DFT results

With transition-state theory on r2SCAN+rVV10, we obtain for the reaction O-H* + Ta(NMe2)5 → O-Ta(NMe2)4* + HNMe2 (Ta(NMe2)5 = pentakis(dimethylamido)tantalum) at a full inhibitor layer of (dimethylamino)trimethylsilane (bound by SiMe3(NMe2) + H* → SiC3H9* + C2H7N; 2.8 per nm²), less one molecule per cell, on amorphous SiO$_2$ surface with an OH density of 4.1 nm⁻² (at a gas pressure of 10 Pa, in a 1.45 nm² simulation cell) (remark: not checked against measurements; one patch of a glass that a learned potential made; the slab has a lower form; with estimated vibrations) a Arrhenius activation energy of the reaction from the adsorbed state (250 °C) of 0.66 eV, a log10 of the prefactor of the reaction from the adsorbed state in s⁻¹ (250 °C) of 11.3, a log10 of the rate constant of the reaction from the adsorbed state in s⁻¹ (250 °C) of 5.0, a log10 of the reverse rate constant in s⁻¹ (250 °C) of 6.3 and a log10 of the reaction probability per collision (250 °C) of -9.0.